DFT results

formula & case & functional & remark & result \\
\hline
aqueous [NiCl(OH)(H$_{2}$O)$_{4}$] complex & octahedral, S = 1 & ωB97M-V/SMD//B3LYP-D4 with 12 explicit outer waters & - & total intrinsic atomic orbital charge on the outer waters 0.02 e \\
beta-Si$_{3}$N$_{4}$ & phosphorus atom occupying a nitrogen lattice site, on N bonded to 3 Si at 1.74 Å on average, magnetization 1 μB per cell at charge +1 and 0 μB per cell at charge 0, not the lowest-energy form at charge +1 & HISS & one charge is never the lowest (negative U); this method missed its lab check & transition level above valence band (+1/0) 1.34 eV; transition level below conduction band (+1/0) 5.28 eV \\